PBEsol gives GaTi$_{4}$B$_{6}$ [Cmmm] a volume per atom of 9.5 A^3/atom.
r2SCAN predicts that the HfN(10$\bar{1}$0) surface [P6$_{3}$/mmc] has a workfunction of 3.92 eV. When HfN (Fm-3m) is measured, the work function is 3.7 eV.
r2SCAN+rVV10 predicts that IrO(NO3)2 [P41] has a magnetic moment of 0.00 μ_B/atom.
r2SCAN+U gives CaNiMoO$_{6}$ [Pc] a volume per atom of 11.7 A^3/atom.